First-principles data

Q: What does DFT (r2SCAN) give for an O atom (bonded to 2 In and 1 Ga; 2.86 Å from the defect) at interstitial H (charge +1; as a hydroxyl; nearest metals Ga at 2.2 Å, Ga at 2.5 Å, In at 2.7 Å, In at 2.8 Å and Ga at 2.8 Å) in amorphous In-Ga oxide (In:Ga = 2:1) (remark: such values missed their lab check; a learned potential made the glass)?
A: The quadrupole coupling C_Q of ¹⁷O is 3.50 MHz and the field-gradient asymmetry η is 0.78.

Q: What does LAK on r2SCAN geometries give for an O atom (of a hydroxyl; neighbours In at 2.17 Å (which has 5 O), Zn at 2.25 Å (5 O), In at 2.37 Å (5 O); H at 0.973 Å; 0.97 Å from the defect) at an O vacancy holding two H (charge +2; as one H on metal and a hydroxyl; the missing O was bonded to 1 In and 2 Zn; nearest metals Zn at 1.9 Å, Zn at 2.0 Å, In at 2.2 Å, Zn at 2.7 Å and Zn at 3.1 Å) in amorphous oxide with a metal composition of In:Ga:Zn = 5:1:6 (remark: such values missed their lab check; a learned potential made the glass; the sign means little, as η is near 1)?
A: The quadrupole coupling C_Q of ¹⁷O is -6.46 MHz and the field-gradient asymmetry η is 0.81.

Task: estimate the LAK on r2SCAN geometries result for an O atom (bonded to 3 In and 1 Zn; 3.99 Å from the defect) at an O vacancy holding two H (charge +2; as one H on metal and a hydroxyl; the missing O was bonded to 2 In and 2 Zn; nearest metals Zn at 2.2 Å, In at 2.2 Å, Zn at 2.3 Å, In at 2.6 Å and In at 2.9 Å) in a-In-Zn-O (cation ratio In:Zn = 2:1) (remark: such values missed their lab check; a learned potential made the glass; includes a lasting rearrangement of the glass).
Answer: quadrupole coupling C_Q of ¹⁷O -0.88 MHz

Q: What does HSE06 on r2SCAN geometries give for an O atom (of a hydroxyl; neighbours Zn at 1.93 Å (which has 4 O), Zn at 1.94 Å (4 O); H at 0.983 Å; 0.98 Å from the defect) at interstitial H (charge +1; as a hydroxyl; nearest metals Zn at 2.4 Å, Ga at 2.5 Å, Zn at 2.5 Å, In at 2.9 Å and In at 3.1 Å) in amorphous oxide with a metal composition of In:Ga:Zn = 3:2:1 (remark: such values missed their lab check; a learned potential made the glass)?
A: The quadrupole coupling C_Q of ¹⁷O is 6.81 MHz and the field-gradient asymmetry η is 0.48.